First-principles data

otherwise clean (110)-oriented GaSb surface, reaction PH2* → PH* + H* (decomposition of an adsorbed fragment; the group's H moves to a surface Sb atom that is three or more bonds from its site, and its P atom bonds to a surface Ga atom that is two bonds from its site) at two bonded surface atoms (Ga-PH2 and Sb-H), 1.58 nm² cell | r2SCAN+rVV10 (remark: the surface rearranged as it relaxed) | Bader atomic charge Q(Ga) of the reacting atom in the transition-state structure: 0.50 e | Bader atomic charge Q(Sb) of the reacting atom in the transition-state structure: -0.14 e | Bader atomic charge Q(P) of the reacting atom in the transition-state structure: -0.02 e | Bader atomic charge Q(H) of the reacting atom in the transition-state structure: -0.12 e
GaAs(110) surface without adsorbates, reaction WF6 → WF5* + F* (dissociative adsorption), 1.35 nm² cell | r2SCAN+rVV10 | Bader atomic charge Q(Ga) of the reacting atom in the transition-state structure: 1.09 e | Bader atomic charge Q(As) of the reacting atom in the transition-state structure: -0.66 e | Bader atomic charge Q(W) of the reacting atom in the transition-state structure: 3.04 e | Bader atomic charge Q(F) of the reacting atom in the transition-state structure: -0.75 e
hydroxylated (010) surface of β-Ga2O3 with terminal and bridging OH densities of 5.8 and 5.8 nm⁻², respectively, reaction O-Sn(NMe2)3* + H2O → O-Sn(NMe2)2(OH)* + HNMe2 (co-reactant's ligand exchange; following O-H* + Sn(NMe2)4 → O-Sn(NMe2)3* + HNMe2; the grafted Sn is bonded to one O and one OH of the surface), 1.37 nm² cell | r2SCAN+rVV10 (remark: the reference surface relaxed to a lower form; the saddle may be that of another motion) | Bader atomic charge Q(Ga) of the reacting atom in the transition-state structure: 1.99 e | Bader atomic charge Q(Sn) of the reacting atom in the transition-state structure: 2.38 e | Bader atomic charge Q(N) of the reacting atom in the transition-state structure: -1.26 e